Computed values

Q: What does RPBE//r2SCAN+rVV10 give for the removal of one surface atom as CO2(g) on O-covered 4H-SiC(11-20) (bare starting surface, 3.7 O nm⁻²) (1.07 nm² cell) (remark: not checked against measurements; a lower structure may exist; a rebuilt layer, which a real surface needn't reach; an upper bound)?
A: The removal energy (at the easiest site found, with any ligands taken from the surface) is 6.65 eV.

Task: estimate the RPBE//r2SCAN+rVV10 result for the removal of one surface atom as CCl4(g) on diamond(100)-(2×1), with one H on each dimer atom, after replacing 7.9 H per nm² by Cl (1.01 nm² cell) (remark: not checked against measurements; an upper bound).
Answer: removal energy (at the easiest site found, with any ligands taken from the surface) 7.10 eV

Task: estimate the rev-vdW-DF2//r2SCAN+rVV10 result for the removal of one surface atom as GeCl(g) on Ge(100)-(2×1) with singly Cl-capped dimer atoms and 0.8 O/nm² adsorbed (1.28 nm² cell) (remark: not checked against measurements; a rebuilt layer, which a real surface needn't reach; an upper bound).
Answer: removal energy (at the easiest site found, with any ligands taken from the surface) 3.79 eV

Q: What does RPBE//r2SCAN+rVV10 give for the removal of one surface atom as AuF(g) on clean Au(100) surface after uptake of 8.9 F atoms/nm² (1.34 nm² cell) (remark: not checked against measurements; a rebuilt layer, which a real surface needn't reach; an upper bound)?
A: The removal energy (at the easiest site found, with any ligands taken from the surface) is 1.59 eV.

Q: What does r2SCAN+rVV10 give for the removal of one surface atom as NH3(g) on GaN(0001) with 75% of the surface Ga atoms terminated by OH and 25% by H2O, after adsorption of 3.8 HF/nm² (1.05 nm² cell) (remark: not checked against measurements; a rebuilt layer, which a real surface needn't reach; an upper bound; the polar slab has an unscreened field; the starting surface has a lower form)?
A: The removal energy (at the easiest site found, with any ligands taken from the surface) is 1.67 eV.

Q: What does RPBE//r2SCAN+rVV10 give for the removal of one surface atom as H2O(g) on initially clean amorphous HfO2 after adsorption of 5.0 HBr/nm² (1.20 nm² cell) (remark: not checked against measurements; a rebuilt layer, which a real surface needn't reach; an upper bound; one patch of a glass that a learned potential made)?
A: The removal energy (at the easiest site found, with any ligands taken from the surface) is 0.77 eV.

Q: What does HSE06//r2SCAN+rVV10 give for the removal of one surface atom as SiBr3(g) on initially bare Si0.5Ge0.5(100), with buckled dimers (p(2×2)), after adsorbing 9.8 Br per nm² (1.23 nm² cell) (remark: not checked against measurements; a rebuilt layer, which a real surface needn't reach; an upper bound; one random arrangement of the alloy)?
A: The removal energy (at the easiest site found, with any ligands taken from the surface) is 2.11 eV.

Task: estimate the HSE06//r2SCAN+rVV10 result for the removal of one surface atom as SiCl4(g) on initially bare Si(111), with adatoms and rest atoms (2×2), after adsorbing 11.7 Cl per nm² (1.53 nm² cell) (remark: not checked against measurements; a rebuilt layer, which a real surface needn't reach; an upper bound).
Answer: removal energy (at the easiest site found, with any ligands taken from the surface) -0.18 eV

Task: estimate the HSE06//r2SCAN+rVV10 result for the removal of one surface atom as AlBr3(g) on (1-102)-oriented α-phase Al2O3 (initially adsorbate-free) with 2 Br substituted per O removed, at 6.6 O removed per nm² (1.22 nm² cell) (remark: not checked against measurements; a rebuilt layer, which a real surface needn't reach; an upper bound).
Answer: removal energy (at the easiest site found, with any ligands taken from the surface) 0.31 eV

Task: estimate the r2SCAN+rVV10 result for the removal of one surface atom as TaCl(g) on initially bare cubic TaN(100), after replacing 2.6 N per nm² by 3 Cl each (0.77 nm² cell) (remark: not checked against measurements; an upper bound; r2SCAN+rVV10's magnetism here may be an artefact; the starting surface has a lower form).
Answer: removal energy (at the easiest site found, with any ligands taken from the surface) 8.22 eV